Simulation summary

We ran r²SCAN on a rhodium-on-nitrogen substitution in Ti$_{2}$AlN (space group P6$_{3}$/mmc) and found that its Bader charge of Rh is -2.48 e, its magnetic moment of Rh is 0 μB, its relaxation volume is 23.0 Å³, its shortest Rh-Ti distance is 2.20 Å and its shortest Rh-Al distance is 2.69 Å.